DFT results

an O vacancy near the interface of orthorhombic Hf0.5Zr0.5O2(100) on amorphous SiO2 (5.0 Å into the amorphous SiO2 from interface 1, total charge 0, reaction: Si-Si + H2 → Si-H + H-Si) was studied in r²SCAN (remark: one path at one site in one model; may include a change elsewhere in the stack; only H's modes are counted; not checked against measurements), where its zero-point correction to the forward barrier (with hydrogen) equals 0.074 eV, its zero-point correction to the forward barrier (with deuterium) equals 0.052 eV, its zero-point correction to the reverse barrier (with hydrogen) equals -0.101 eV, its zero-point correction to the reverse barrier (with deuterium) equals -0.072 eV, its zero-point correction to the reaction energy (with hydrogen) equals 0.175 eV and its zero-point correction to the reaction energy (with deuterium) equals 0.124 eV.
an N dangling bond (backed by two Si) near the interface of Si2N2O on Si(001) (4.6 Å into the amorphous Si2N2O from interface 1, total charge 0, reaction: N-H → bare N + H on a nearby anion) was studied in r²SCAN (remark: one path at one site in one model; only H's modes are counted; not checked against measurements), where its zero-point correction to the forward barrier (with hydrogen) equals -0.121 eV, its zero-point correction to the forward barrier (with deuterium) equals -0.086 eV, its zero-point correction to the reverse barrier (with hydrogen) equals -0.149 eV, its zero-point correction to the reverse barrier (with deuterium) equals -0.105 eV, its zero-point correction to the reaction energy (with hydrogen) equals 0.028 eV and its zero-point correction to the reaction energy (with deuterium) equals 0.020 eV.